formula, symmetry, system, theory, remark, ΔE_sub [eV]
Fe5Si3, "P63/mcm, hexagonal", "Li atom occupying a Si lattice site, 1 in 12", hybrid DFT (HSE06), -, 0.9
Mg2EuSb2, "P-3m1, trigonal", "La atom occupying a Eu lattice site, 1 in 6", hybrid DFT (HSE06), doubtful: it includes the strain energy of another functional's geometry, 0.3
Zn2Sr, "P6/mmm, hexagonal", "In atom occupying a Zn lattice site, 1 in 24", WC, doubtful: it includes the strain energy of another functional's geometry, -0.4
Al3GaLa3, "P-1, triclinic", "Ba atom occupying a La lattice site (14-fold site), 1 in 12", WC, doubtful: it includes the strain energy of another functional's geometry, 0.9
LaCu6In6, C2/m, "Mn substituting for Cu (site 1 of 2), 1 in 12", DFT (r2SCAN), -, 0.1
A15 IrNb3, -, "Rh atom occupying a Nb lattice site, 1 in 24", rev-vdW-DF2, doubtful: it includes the strain energy of another functional's geometry, 0.1
Ga12ZrSc3, "P4/mmm, tetragonal", "Cd atom occupying a Sc lattice site (site 2 of 2), 1 in 6", DFT (LDA), doubtful: it includes the strain energy of another functional's geometry, 3.1
In3BN4, P-43m, "Be substituting for B, 1 in 8", DFT (PBEsol), -, 0.3